First-principles data

Y7As3Se6 in C2/m | r2SCAN+rVV10 | formation energy: -2.02 eV per atom
NaY3Sc4Si3Te in P4/nmm | r²SCAN | formation energy: -0.78 eV per atom